Task: estimate the RPBE//rev-vdW-DF2 result for HI adsorbed on Cl-precovered Ru(0001) with 7.9 Cl atoms per nm² (slab area 1.02 × 10⁻¹⁴ cm² per cell) (remark: the same calculation in rev-vdW-DF2 missed its lab check on clean surfaces; an adsorbed state may be short-lived; it binds differently on the clean surface).
Answer: adsorption energy relative to that on the clean surface (positive = destabilized) 0.28 eV